Task: estimate the TM result for C2H4As4 in Cc, No. 9.
Answer: calculated minimum direct band gap 1.728 eV

Task: estimate the DD-PBE0 result for Ca2ZnS3 in P-3m1, No. 164.
Answer: calculated minimum direct band gap 3.986 eV

Q: What does TPSSh give for BaZn2As2 in P-3m1, No. 164?
A: The calculated minimum direct band gap is 0.907 eV and the median optical transition energy E_med is 3.936 eV.

Task: estimate the HSEsol result for a sheet of Cu2BrI.
Answer: calculated minimum direct band gap 2.896 eV

Q: What does DD-r²SCANH give for Al4SnSiTe2 in I-4 (on the lattice of Al4SnSiSe2)?
A: The calculated minimum direct band gap is 1.433 eV.

Q: What does PBEsol+D3(BJ) give for SrCd2F6 in C2/m, No. 12?
A: The calculated minimum direct band gap is 3.992 eV.

Q: What does HSE12s give for Ca2LaCuSe4 in Cmmm, No. 65?
A: The calculated minimum direct band gap is 2.664 eV.

Task: estimate the HISS result for double perovskite Ba2UZnO6 ((001) biaxial strain, ε∥ = +4.5%, ε⊥ = 0).
Answer: calculated minimum direct band gap 4.479 eV